{"formula": "AlH2(EtCp) adsorbed on Al/Ru-terminated RuAl(110)", "xc": "rev-vdW-DF2", "remark": "an adsorbate's ring lies on the surface, and has nearly left its metal", "longest Al–H bond in the adsorbed species [angstrom]": 1.91}